Calculated properties

non-crystalline InGaZnO₄, H atom (neighbours In at 1.79 Å (which has 4 O), Zn at 1.99 Å (4 O); nearest O at 2.77 and 2.79 Å) at interstitial H (charge -1; as H on metal; nearest metals In at 1.8 Å, Zn at 2.0 Å, Ga at 2.9 Å, Ga at 3.0 Å and Ga at 3.2 Å); DFT-r2SCAN (remark: such values missed their lab check, which had only other elements; a learned potential made the glass; usually not the lowest form at this charge; includes a lasting rearrangement of the glass); electric quadrupole coupling constant C_Q of the ²H nucleus 0.060 MHz; asymmetry parameter of the nuclear quadrupole interaction 0.09